MgZn<sub>2</sub>Hg<sub>3</sub>Se<sub>4</sub>Te<sub>2</sub> (space group Cm) / DFT (PBEsol) / shear modulus (Hill average) 17.03 GPa / Young's modulus (Hill average) 45.87 GPa / highest zone-centre vibration of the computed cell 267.7 cm⁻¹ / energy of mixing from MgZn5Se4Te2 and MgHg5Se4Te2 in the P31m structure 0.314 meV/atom / Poisson's ratio (Hill average) 0.347 / longitudinal speed of sound in a polycrystal 3.321 km/s
AgCoSe<sub>2</sub> (space group I-42d) / MACE-MPA-0 (machine-learned potential) / shear modulus (Hill average) 9.10 GPa / Young's modulus (Hill average) 25.82 GPa / Poisson's ratio (Hill average) 0.419 / longitudinal speed of sound in a polycrystal 3.321 km/s / transverse speed of sound in a polycrystal 1.240 km/s / elastic Debye temperature 147.8 K
ordered CdS0.25Se0.25Te0.5 (space group P3m1, #156) / PET-OMAD-S (machine-learned potential) / shear modulus (Hill average) 14.54 GPa / Young's modulus (Hill average) 39.43 GPa / elastic constant C11 64.82 GPa / elastic constant C12 37.32 GPa / elastic constant C13 31.97 GPa / elastic constant C33 78.37 GPa
PtAu<sub>2</sub>In (space group I-4m2) / SevenNet-0 (machine-learned potential) / shear modulus (Hill average) 11.87 GPa / Young's modulus (Hill average) 34.68 GPa / elastic constant C11 161.2 GPa / elastic constant C12 139.3 GPa / elastic constant C13 142.5 GPa / elastic constant C33 165.9 GPa
niobium digermanide (space group I4/mmm) / MACE-MPA-0 (machine-learned potential) / shear modulus (Hill average) 87.36 GPa / Young's modulus (Hill average) 221.4 GPa / elastic constant C11 229.9 GPa / elastic constant C12 117.0 GPa / elastic constant C13 97.69 GPa / elastic constant C33 360.4 GPa
Fe<sub>4</sub>Pt<sub>5</sub> (space group I4/mmm) / MACE-MPA-0 (machine-learned potential) (remark: doubtful: the cell is unstable against strain in DFT) / shear modulus (Hill average) 89.03 GPa / Young's modulus (Hill average) 233.8 GPa / elastic constant C11 334.1 GPa / elastic constant C12 117.9 GPa / elastic constant C13 171.6 GPa / elastic constant C33 286.7 GPa
Zr4PdAg (space group P4/mmm) / PET-OMat-S (machine-learned potential) / shear modulus (Hill average) 38.60 GPa / Young's modulus (Hill average) 103.0 GPa / elastic constant C11 160.5 GPa / elastic constant C12 63.38 GPa / elastic constant C13 92.38 GPa / elastic constant C33 119.8 GPa
Ti6W3NiPd2 (space group Immm) / EAM (force field) / shear modulus (Hill average) 52.35 GPa / Young's modulus (Hill average) 142.9 GPa / highest zone-centre vibration of the computed cell 263.6 cm⁻¹ / energy of mixing from Ti2WNi and Ti2WPd in the Fm-3m structure 0.796 meV/atom / Poisson's ratio (Hill average) 0.365 / longitudinal speed of sound in a polycrystal 5.156 km/s
BaSe3 (space group Cmcm) / rev-vdW-DF2 / shear modulus (Hill average) 8.13 GPa / Young's modulus (Hill average) 21.62 GPa / energy relative to the P-421m structure 90.11 meV/atom / Poisson's ratio (Hill average) 0.330 / longitudinal speed of sound in a polycrystal 2.646 km/s / transverse speed of sound in a polycrystal 1.333 km/s
CaAuZn2Si (space group I4mm) / MACE-MPA-0 (machine-learned potential) / shear modulus (Hill average) 30.51 GPa / Young's modulus (Hill average) 80.07 GPa / elastic constant C11 103.7 GPa / elastic constant C12 37.41 GPa / elastic constant C13 61.18 GPa / elastic constant C33 129.2 GPa
In<sub>6</sub>Sb<sub>3</sub>Te<sub>2</sub>Se (space group C2/m) / MACE-MPA-0 (machine-learned potential) / shear modulus (Hill average) 21.05 GPa / Young's modulus (Hill average) 54.90 GPa / Poisson's ratio (Hill average) 0.304 / longitudinal speed of sound in a polycrystal 3.346 km/s / transverse speed of sound in a polycrystal 1.776 km/s / elastic Debye temperature 192.8 K
potassium azide (space group R-3m) / PET-OMAD-S (machine-learned potential) / shear modulus (Hill average) 3.75 GPa / Young's modulus (Hill average) 10.45 GPa / elastic constant C11 21.92 GPa / elastic constant C12 7.68 GPa / elastic constant C13 15.39 GPa / elastic constant C33 44.24 GPa